Simulation summary

Q: What does r2SCAN ΔSCF give for an In atom (neighbours O at 2.08, 2.22, 2.29, 2.38 and 2.39 Å; H at 1.79 Å; nearest metal Ga at 3.02 Å; 1.79 Å from the defect) at interstitial H (charge -1; as H on metal; nearest metals In at 1.8 Å, Ga at 2.1 Å, Ga at 2.6 Å, Ga at 2.8 Å and Ga at 2.8 Å) in amorphous InGaZnO₄ quenched at 3 K/ps (remark: not checked against measurements; a learned potential made the glass; usually not the lowest form at this charge; includes a lasting rearrangement of the glass; without the cell's charged background, about 0.2 eV higher per unit of positive charge)?
A: The In 3d core-level shift (CLS) from the mean In binding energy in the pristine film is 0.04 eV.